Simulation summary

YPd4GaAl2 (space group R-3m)
functional: DFT-r2SCAN
states at the Fermi level per eV per atom of its element (Y 4d): 0.63
states at the Fermi level per eV per atom of its element (Pd 4d): 0.16
states at the Fermi level per eV per atom of its element (Ga 4s): 0.047
states at the Fermi level per eV per atom of its element (Ga 4p): 0.25
states at the Fermi level per eV per atom of its element (Al 3p): 0.31